Computed values

Compound  Case  Method  Mean length of the Mo–F bonds [Å]  Mean Mo–O(oxido) bond length [Å]  Mean molybdenum–oxygen distance for inner-sphere water ligands [Å]  n$_{HB}$ donated to outer-shell waters  Count of accepted hydrogen bonds from outer-sphere water
aqueous species MoO$_{2}$F$_{3}$(H$_{2}$O)⁻  singlet octahedral complex  B3LYP-D4/C-PCM with 12 explicit outer waters  1.983  1.704  2.247  2  5